the Ta-doped Σ9 (221)[1-10] symmetric tilt grain boundary in fcc Rh (1.15 solute atoms per nm²) was studied in RPBE (remark: the same calculation in r2SCAN missed its lab check), where its E_seg at the most stable site (reference: most stable site in bulk Rh, negative = bound) equals -0.19 eV.

Within RPBE, an ordered alloy with In on 1 of 16 Ru sites in Ru in P6₃/mmc (neutral Ru15In cell of symmetry P-6m2, in tension along [0001], other stresses relaxed) is found to have a true tensile stress σ at ε = 1% of 4.07 GPa, a true tensile stress σ at ε = 2.5% of 9.66 GPa, a true tensile stress σ at ε = 5% of 17.7 GPa, a true tensile stress σ at ε = 7.5% of 23.4 GPa, a true tensile stress σ at ε = 10% of 26.1 GPa and a true tensile stress σ at ε = 12.5% of 26.8 GPa.

The band of the O-H stretch of weakly hydrogen-bonded OH bonded to Si (one mode per cell) at the reacting site before the step O-H* + O-MoCl4* → (O)2MoCl3* + HCl (earlier: MoCl5 binds at O-H and loses Cl as HCl) on amorphous SiO₂ with 4.1 OH/nm² (1.5 nm² cell) was studied in r2SCAN+rVV10 (remark: such values missed their lab check in r2SCAN+rVV10; one small patch, and a learned potential made the glass), where its harmonic normal-mode frequency equals 3745 cm^-1 and its ν̃_harm with H replaced by ²H equals 2727 cm^-1.

phosphorus on Al sites in the RuAl(110) / N-terminated TiN(111) coincidence interface (one solute atom per 1.64 nm², matched at 13:21 surface cells, rotated by 11.3°, TiN strained by 1.7% and -1.2%) was studied in DFT-PBEsol (remark: not checked against measurements; an idealized interface, with no sites tried inside the TiN), where its segregation energy at the most stable site, relative to a substitutional site in bulk RuAl (negative = favorable segregation) equals 0.04 eV.

Within rev-vdW-DF2, solid Zn(C11H11N2)2 (C11H11N2 has SMILES Cc1cc(C)c(-c2ccccn2)[n-]1) (molecular crystal, space group P-1, 4 formula units per primitive cell) is found to have a density of 1.405 g/cm^3.

Within HSE06 (partly with r2SCAN force constants) + T-matrix and Boltzmann transport, calcium replacing carbon in 3C-SiC in F-43m (charge +2, Ca relaxed off the site, no free-carrier scattering, 1e20 defects/cm³) (remark: the same calculation in r2SCAN missed its lab check on dopants that give free carriers; the defect's scattering is probably a little low; may not be converged in the phonon mesh; from a small supercell, whose images affect the defect strongly) is found to have a κ_lat at 300 K with the defect modeled as a pure force-constant perturbation of 198 W/(m K).

A Ga atom (bonded to 4 O; 3.32 Å from the defect) at an O vacancy holding one H (charge +1; as H on metal; the missing O was bonded to 3 Ga; nearest metals Ga at 1.7 Å, Ga at 1.8 Å, Ga at 2.6 Å, Ga at 3.3 Å and Ga at 3.4 Å) in a-Ga-Zn-O (cation ratio Ga:Zn = 5:1) was studied in DFT (r2SCAN) (remark: such values missed their lab check; a learned potential made the glass; includes a lasting rearrangement of the glass), where its nuclear quadrupole coupling constant C_Q of ⁷¹Ga equals 26.2 MHz and its quadrupolar asymmetry parameter ηQ equals 0.80.

Within rev-vdW-DF2 with HSE06 band edges, Pb on Ge's site in Ge4SeS3 in P-1 (an ordered alloy, on the 2i site with 3 S neighbours at a mean 2.44 Å, with the pure elements as reservoirs) (remark: not checked against measurements) is found to have a formation energy with the Fermi level at midgap of -0.31 eV and a lowest-formation-energy charge state at midgap of 0.00 e.

barium-doped Hf₀.₅Zr₀.₅O₂ in the polar Pca2_1 phase, Ba on 3.12% of cation sites with compensating V_O on 1.56% of O sites ((001) film at -3% biaxial strain, one quasi-random Zr16Hf15BaO63 cell, uniform polarization reversal through the tetragonal structure) was studied in r2SCAN+rVV10 (remark: not checked against measurements; the reversed state isn't stable), where its barrier to reach the tetragonal phase equals 63.1 meV per formula unit.

An In atom (neighbours O at 2.16, 2.23, 2.24, 2.27 and 2.29 Å; H at 1.86 Å; nearest metal Zn at 3.16 Å; 1.86 Å from the defect) at an O vacancy holding one H (charge +1; as H on metal; the missing O was bonded to 2 In and 2 Zn; nearest metals Zn at 2.2 Å, Zn at 2.3 Å, In at 2.3 Å, In at 2.6 Å and In at 3.0 Å) in a-In-Zn-O (cation ratio In:Zn = 2:1) was studied in r2SCAN ΔSCF (remark: not checked against measurements; a learned potential made the glass; without the cell's charged background, about 0.2 eV higher per unit of positive charge), where its indium 3d core-level binding energy minus its mean value in the film without defects equals -0.08 eV.

Within HSE06 ΔSCF on r2SCAN geometries, a metal with a share of the trapped electrons at an O vacancy holding one H (charge -1; with two electrons trapped on metals) in low-density amorphous InGaZnO₄ (5.53 g/cm³) (remark: not checked against measurements; a learned potential made the glass; some sites may ionize in a larger cell; some sites aren't minima in HSE06; some sites include a lasting rearrangement of the glass; most sites are probably less stable than at charge +1) is found to have a 1σ spread of the In 3d core-level binding-energy shift over 32 sites where that atom is In of 0.31 eV and a 1σ spread of the Zn 2p core-level binding-energy shift over 12 sites where that atom is Zn of 0.43 eV.

An O atom (bonded to 3 In and 1 Zn at 2.09 to 2.21 Å) in amorphous In-Zn oxide (In:Zn = 1:1) (defect-free, quenched sample 7) was studied in LAK on r2SCAN geometries (remark: such values missed their lab check; a learned potential made the glass), where its ¹⁷O quadrupole coupling C_Q (eQV_zz/h) equals -2.63 MHz.

Within r2SCAN on HSE06 geometries, N on O's site next to interstitial Cu in monoclinic HfO2 in P21/c (charge +1, spin 1/2, on the O site with 3 Hf at a mean 2.08 Å, about C1 symmetry, nucleus: Hf with 6 O at 2.05 to 2.23 Å and 1 N at 2.14 Å, 2.9 Å from the atom with the most spin) is found to have a net unpaired spin inside the atomic Voronoi polyhedron of -0.004 electrons.

Within RPBE//r2SCAN+rVV10, the etch step *Al + *OH + HCl(g) + H2O(g) → *Al-Cl + H2O(g) + H2O(g) (HCl turning OH into H2O, with H2O as the proton's relay) on amorphous Al₂O₃ with an OH coverage of 7.2 nm⁻² (1.11 nm² cell) (remark: not checked against measurements; a barrierless path may exist; a higher saddle may lie on the way; one patch of a glass that a learned potential made; other bonds change too; the saddle covers only a later part of the step; the saddle covers only part of the step; the saddle may be that of another motion; the surface is metastable, as it has a lower form) is found to have an activation energy of the reverse reaction, measured from the adsorbed products of 0.16 eV.

An O atom (neighbours Ga at 1.85 Å (which has 5 O), Ga at 1.96 Å (5 O), In at 2.08 Å (5 O)) in a-In-Ga-O (cation ratio In:Ga = 2:1) (defect-free, quenched sample 5) was studied in LAK ΔSCF on r2SCAN geometries (remark: not checked against measurements; a learned potential made the glass), where its oxygen 1s core-level binding energy minus its mean value in the film without defects equals 0.15 eV.

Within r2SCAN on HSE06 geometries, an oxygen vacancy next to an oxygen vacancy in ZrSiO₄ in I4₁/amd (charge -3, spin 1/2, about C1 symmetry, nucleus: O with 1 Si at 1.70 Å and 2 Zr at 2.10 to 2.20 Å, 3.8 Å from the atom with the most spin) (remark: in a test radical the isotropic part was over 25% off the all-electron value) is found to have an isotropic hyperfine interaction with the oxygen-17 nucleus of -16.1 MHz and a ¹⁷O anisotropic hfi parameter (A∥ − a)/2 of -1.98 MHz.